Simulation summary

Q: What does AK13 give for orthorhombic lead(II) zirconate [Amm2, #38] (+1.5% uniaxial deformation along [001], cell otherwise fixed)?
A: The electron effective mass m* is 0.48 m_0.

Task: estimate the hybrid DFT (HSE06) result for trigonal Na$_2$SrSe$_2$ [P-3m1, #164] (+2% biaxial strain parallel to (11-20), zero out-of-plane strain).
Answer: electron effective mass m* 0.24 m_0

Task: estimate the r2SCAN+D3(BJ) result for monoclinic C$_6$H$_4$ClNO [P2$_1$, #4] (at 1.5 GPa) (remark: doubtful).
Answer: electron effective mass m* 5.04 m_0

Q: What does DFT (PBEsol) give for h-tungstia [P6/mmm, #191] (+2% biaxial strain parallel to (11-20), zero out-of-plane strain)?
A: The electron effective mass m* is 0.25 m_0.
In the lab, unstrained WO3 (P21/c) shows an electron mass of 0.9 m_e (298 K, approximate value).

Q: What does N12 give for tetragonal strontium tin oxide (+3% biaxial strain parallel to (001), zero out-of-plane strain)?
A: The electron effective mass m* is 0.29 m_0.

Q: What does SCAN+rVV10 give for Ti3Pt2NiSi3 [Cc] (remark: doubtful)?
A: The electron effective mass m* is 1.46 m_0.

Task: estimate the DFT (r2SCAN) result for SrZrSe3 [Pnma] (-0.5% uniaxial strain along [001]).
Answer: electron effective mass m* 0.54 m_0

Task: estimate the GLLB-SC result for monoclinic C$_4$H$_{10}$ [P2$_1$/c, #14] (at 2 GPa) (remark: doubtful).
Answer: electron effective mass m* 1.75 m_0